First-principles data

With r2SCAN, we obtain for an In atom (neighbours O at 2.08, 2.12, 2.19, 2.28, 2.37 and 2.37 Å; nearest metal Zn at 3.13 Å; 2.61 Å from the defect) at interstitial H (charge +1; as a hydroxyl; nearest metals In at 2.6 Å, In at 2.6 Å, Zn at 2.8 Å, In at 2.8 Å and Zn at 3.0 Å) in low-density amorphous structure of InGaZnO₄ at 4.75 grams per cubic centimetre (remark: such values missed their lab check, which had only other elements; a learned potential made the glass) a QCC C_Q for In-115 of -282 MHz and a η (EFG) of 0.42.

With LAK on r2SCAN geometries, we obtain for an In atom (bonded to 5 O at 2.10 to 2.15 Å) in a-InGaZnO (In:Ga:Zn = 5:1:3) (non-defective cell, melt-quench realization 1) (remark: such values missed their lab check, which had only other elements; a learned potential made the glass) a QCC C_Q for In-115 of -148 MHz.

Calculations on an In atom (bonded to 6 O; 3.71 Å from the defect) at an O vacancy holding two H (charge +2; as one H on metal and a hydroxyl; the missing O was bonded to 2 In and 1 Ga; nearest metals Ga at 1.9 Å, In at 2.3 Å, In at 2.3 Å, Ga at 3.6 Å and In at 3.7 Å) in amorphous In-Ga oxide (In:Ga = 1:1) with HSE06 on r2SCAN geometries (remark: such values missed their lab check, which had only other elements; a learned potential made the glass) yield a QCC C_Q for In-115 of -150 MHz.

With r2SCAN, we obtain for an In atom (bonded to 6 O at 2.09 to 2.25 Å) (the lower in coupling of 2 such) in a-InGaZnO (In:Ga:Zn = 4:2:3) (non-defective cell, melt-quench realization 2) (remark: such values missed their lab check, which had only other elements; a learned potential made the glass) a QCC C_Q for In-115 of 86 MHz and a η (EFG) of 0.85.

Calculations on an In atom (bonded to 6 O; 3.91 Å from the defect) at an O vacancy (charge 0; the missing O was bonded to 2 In and 2 Ga; nearest metals Ga at 1.8 Å, In at 1.9 Å, Ga at 2.2 Å, In at 2.7 Å and Ga at 3.3 Å) in amorphous InGaO_x (In/Ga = 3/1) with r2SCAN (remark: such values missed their lab check, which had only other elements; a learned potential made the glass; it may ionize in a larger cell) yield a QCC C_Q for In-115 of 320 MHz and a η (EFG) of 0.71.

With LAK on r2SCAN geometries, we obtain for an In atom (with a share of the trapped electrons; neighbours O at 2.10, 2.17, 2.25, 2.28 and 2.37 Å; nearest metal In at 2.94 Å; 5.31 Å from the defect) at interstitial H (charge -1; as a hydroxyl; nearest metals In at 2.5 Å, In at 2.5 Å, In at 2.6 Å, In at 2.8 Å and In at 2.8 Å) in glassy In₂O₃ (remark: such values missed their lab check, which had only other elements; a learned potential made the glass; it may ionize in a larger cell; metals trap two of the electrons, and in HSE06 such forms are almost never as stable as charge +1; includes a lasting rearrangement of the glass) a QCC C_Q for In-115 of 223 MHz and a η (EFG) of 0.66.

Calculations on an In atom (bonded to 5 O at 2.02 to 2.27 Å) in a-InGaZnO (In:Ga:Zn = 2:1:1) (non-defective cell, melt-quench realization 4) with LAK on r2SCAN geometries (remark: such values missed their lab check, which had only other elements; a learned potential made the glass) yield a QCC C_Q for In-115 of -194 MHz.

Calculations on an In atom (bonded to 5 O; to 6 O without the defect; 2.74 Å from the defect) at an O vacancy (charge 0; the missing O was bonded to 1 In, 2 Ga and 1 Zn; nearest metals Ga at 1.7 Å, Ga at 1.7 Å, Zn at 1.8 Å, In at 2.7 Å and Ga at 3.2 Å) in amorphous In-Ga-Zn oxide (In:Ga:Zn = 1:3:6) with LAK on r2SCAN geometries (remark: such values missed their lab check, which had only other elements; a learned potential made the glass) yield a QCC C_Q for In-115 of 272 MHz.

Calculations on an In atom (bonded to 5 O at 2.06 to 2.22 Å) in a-InGaZnO (In:Ga:Zn = 1:1:2) (non-defective cell, melt-quench realization 4) with LAK on r2SCAN geometries (remark: such values missed their lab check, which had only other elements; a learned potential made the glass) yield a QCC C_Q for In-115 of -265 MHz.

Calculations on an In atom (bonded to 4 O; 3.79 Å from the defect) at an O vacancy (charge 0; the missing O was bonded to 2 In, 1 Ga and 1 Zn; nearest metals Ga at 1.3 Å, In at 2.0 Å, In at 2.4 Å, Zn at 2.5 Å and In at 3.5 Å) in a-InGaZnO (In:Ga:Zn = 4:1:1) with HSE06 on r2SCAN geometries (remark: such values missed their lab check, which had only other elements; a learned potential made the glass; the sign means little, as η is near 1) yield a QCC C_Q for In-115 of -217 MHz.

Calculations on an In atom (bonded to 6 O; 3.91 Å from the defect) at interstitial H (charge +1; as a hydroxyl; nearest metals In at 2.5 Å, In at 2.7 Å, Ga at 2.7 Å, In at 2.8 Å and In at 2.9 Å) in a-InGaZnO (In:Ga:Zn = 10:1:1) with HSE06 on r2SCAN geometries (remark: such values missed their lab check, which had only other elements; a learned potential made the glass; includes a lasting rearrangement of the glass) yield a QCC C_Q for In-115 of 147 MHz.

Calculations on an In atom (neighbours O at 2.05, 2.09, 2.09 and 2.11 Å; nearest metal Zn at 3.14 Å; 2.36 Å from the defect) at an O vacancy (charge +2; the missing O was bonded to 2 In and 2 Zn; nearest metals Zn at 2.1 Å, In at 2.4 Å, In at 2.5 Å, Zn at 2.5 Å and In at 3.2 Å) in a-InGaZnO (In:Ga:Zn = 3:1:2) with LAK on r2SCAN geometries (remark: such values missed their lab check, which had only other elements; a learned potential made the glass; the sign means little, as η is near 1) yield a QCC C_Q for In-115 of 163 MHz and a η (EFG) of 0.90.

Calculations on an In atom (bonded to 6 O at 2.16 to 2.32 Å) in a-InGaZnO (In:Ga:Zn = 3:1:1) (non-defective cell, melt-quench realization 2) with r2SCAN with semicore states (remark: such values missed their lab check, which had only other elements; a learned potential made the glass; the sign means little, as η is near 1) yield a QCC C_Q for In-115 of 161 MHz.

With HSE06 on r2SCAN geometries, we obtain for an In atom (bonded to 5 O; to 4 O without the defect; 3.89 Å from the defect) at an O vacancy (charge 0; the missing O was bonded to 4 In; nearest metals In at 1.8 Å, In at 2.0 Å, In at 2.8 Å, In at 2.8 Å and In at 3.7 Å) in amorphous InZnO_x (In/Zn = 5/1) (remark: such values missed their lab check, which had only other elements; a learned potential made the glass; the structure isn't a minimum in HSE06; it may ionize in a larger cell; includes a lasting rearrangement of the glass) a QCC C_Q for In-115 of 128 MHz.

With LAK on r2SCAN geometries, we obtain for an In atom (bonded to 5 O; 3.72 Å from the defect) at an O vacancy holding one H (charge +1; as H on metal; the missing O was bonded to 1 In, 1 Ga and 2 Zn; nearest metals Ga at 1.8 Å, Zn at 2.0 Å, In at 2.1 Å, Zn at 2.7 Å and Zn at 3.0 Å) in a-InGaZnO (In:Ga:Zn = 5:1:6) (remark: such values missed their lab check, which had only other elements; a learned potential made the glass) a QCC C_Q for In-115 of 274 MHz.

With r2SCAN, we obtain for an In atom (bonded to 5 O; 3.81 Å from the defect) at an O vacancy holding one H (charge -1; as H on metal; the missing O was bonded to 3 In and 1 Ga; nearest metals Ga at 2.0 Å, In at 2.3 Å, In at 2.3 Å, In at 2.8 Å and Zn at 3.5 Å) in a-InGaZnO (In:Ga:Zn = 3:2:1) (remark: such values missed their lab check, which had only other elements; a learned potential made the glass; it may ionize in a larger cell; metals trap two of the electrons, and in HSE06 such forms are almost never as stable as charge +1; includes a lasting rearrangement of the glass) a QCC C_Q for In-115 of -225 MHz and a η (EFG) of 0.54.